Calculated properties

Formula, Space group, System, Functional, Remark, Result, lab value
ZrSnS2Se2, Pm, "2D slab, 1 layer", r²SCAN, doubtful, E_vac − E_VBM 6.42 eV, -
ordered W0.125Mo0.875N, Cm, "neutral interstitial O, 32-atom cell, from the pure elements", PBEsol, -, formation enthalpy 1.61 eV, -
MgV2O6(010) surface, C2/m, 5.2 Å film, PBEsol, -, E_vac − E_VBM 7.67 eV, -
WTiO4(010) surface, Cmmm, 13.9 Å film, vdW-DF-C09, -, specific surface energy 1.22 J/m2, -
BN, -, "O substituting for N in a sheet, 1 in 16", MACE-MPA-0+D3(BJ) (machine-learned potential), -, ΔE_sub -1.45 eV, -
CuBiOTe(100) surface, P4/nmm, 6.0 Å film, PBEsol, -, workfunction 3.63 eV, -
ordered SrHf0.5Ti0.5O3, Fm-3m, -, PBE, -, mean atomic volume 13.2 Å³ per atom, -
HgTe, -, "(110) film, about 7 Å thick, with S for the outermost Te", PBEsol, -, CBM depth below vacuum 5.32 eV, -
Sc2InN3(110) surface, I4/mmm, 4.6 Å film, PBE, -, E_vac − E_VBM 4.01 eV, -
NbW(100) surface, Cmme, 9.7 Å film, PBE, -, density of states within about 0.2 eV of the Fermi energy 1.167 states/eV per atom, -
Ti3Co3GeSi2, P31m, "neutral Ge-on-Si antisite defect, 27-atom cell", r²SCAN, -, mean radial shift ⟨Δr⟩ of the defect's first neighbours (negative if inward) 0.036 angstrom; largest displacement of a host atom 0.055 angstrom, -
TiNbSi4, P21/m, -, r²SCAN, -, mean atomic volume 14.6 Å³ per atom, -
ZnAs(001) surface, Pbca, 11.5 Å film, BLYP+D3, -, E_vac − E_VBM 4.31 eV, -
WMo2Ge4Si2(001) surface, C2/m, 6.2 Å film, PBEsol, -, calculated bandgap 0.00 eV, -
LaYO3(11-20) surface, P3m1, 3.8 Å film, PBE, -, E_vac − E_VBM 4.45 eV, -
ordered ScAl0.5Ga1.5, R-3m, -, r²SCAN, -, "density of states within about 0.4 eV of the Fermi energy 0.441 states/eV per atom; energy of mixing ΔE_mix (reference states: ScAl2 and ScGa2, both in space group Fd-3m) -19.30 meV per atom", -
NiAu, P4/mmm, -, PBE, -, unit-cell parameter a 2.931 angstrom; c-axis lattice parameter 3.343 angstrom; volumetric mass density 14.78 g/cc; ⟨dNN⟩ 2.663 angstrom; separation of the closest pair of atoms 2.663 angstrom, -
ordered Zr0.5Ti0.5Te2, P2/m, "2D slab, 1 layer", PBE+D3(BJ), -, energy of cleavage 0.60 J/m2, -
TaW3GeSi7, Cm, "neutral W vacancy (site 2 of 3), 36-atom cell, from the pure elements", PBE, -, formation enthalpy 3.23 eV, -
ZnSnO3, C2/m, "substitutional N impurity at the O site (next to 2 Sn and 1 Zn), 16.7% N", PBEsol, -, unit-cell parameter a 12.86 angstrom; lattice parameter b 3.260 angstrom; c-axis lattice parameter 6.112 angstrom; mean distance between the dopant and its 3 nearest neighbours 2.036 angstrom; relative change in volume per atom 1.893 %, -
Au2AgSn, Cmcm, "(001) surface, 9.8 Å film", r²SCAN, -, workfunction 4.56 eV, -
RuCoGa2(110) surface, P4/mmm, 6.2 Å film, PBEsol, -, Fermi-level density of states 1.296 states/eV per atom, -
GaTe, -, sheet, LAK, -, E_vac − E_VBM 5.52 eV, -
Ge11C, P3m1, -, PBE, -, unit-cell parameter a 3.940 angstrom; c-axis lattice parameter 19.54 angstrom, -
monoclinic Ga2O3, -, -, PBE, -, G_VRH 69.10 GPa; E_VRH 180.7 GPa, "shear modulus 88 GPa (β, single crystal), Young's modulus 228 GPa (β, Voigt average from measured single-crystal stiffnesses)"
CdAs2, I4122, "substitutional S impurity at the As site, 1 in 16", r²SCAN, -, calculated widest gap in the density of states around EF 0.485 eV; calculated E_LUMO − E_HOMO 0.000 eV, undoped CdAs2 (I4122): band gap 1.0 eV (298 K)
TiNi3As4, P-3m1, -, PBEsol, -, density of states within about 0.4 eV of the Fermi energy 0.501 states/eV per atom, -
KAgTe(100) surface, P4/nmm, 9.4 Å film, PET-OMAD-S (machine-learned potential), -, specific surface energy 0.30 J/m2, -
Y2ScSb3, Immm, -, LDA, -, calculated bandgap 0.00 eV, -
ordered Cd0.5Zn0.5O, P3m1, -, HSE06, -, calculated smallest direct gap 1.432 eV, -
AgBiS2(11-20) surface, R-3m, 4.0 Å film, PBE, -, specific surface energy 0.18 J/m2, -
ordered Ta0.5Nb0.5As0.5P0.5(100) surface, Imm2, 10.1 Å film, PBE, -, density of states within about 0.2 eV of the Fermi energy 0.476 states/eV per atom, -